Calculated properties

[r²SCAN] hexagonal O9ScZr8 (P-6): E_form = -2.95 eV atom⁻¹
[r²SCAN] trigonal Fe5Ge (P-3m1): E_form = -0.05 eV atom⁻¹
[r²SCAN] CaY2Hf3Te3 (I4/mmm): E_form = -1.05 eV atom⁻¹
[r²SCAN] tetragonal BiI4LaO4Pr2 (P4mm): E_form = -2.50 eV atom⁻¹